hybrid DFT (HSE06) run on clausthalite (PbSe), Cl interstitial defect (Clᵢ) (remark: the guest may have taken a host atom's site) finished: distance from the Cl atom to its nearest neighbour, Se (charge +1) = 2.83 Å